Calculations on ordered Ta₀.₅Nb₀.₅Al₃ (Cmmm, orthorhombic) with WC yield a mean density of states in a window of roughly ±0.4 eV centred on E_F of 0.167 states/eV per atom.
With LAK, we obtain for rocksalt YAs (remark: doubtful) a mean density of states in a window of roughly ±0.4 eV centred on E_F of 0.068 states/eV per atom.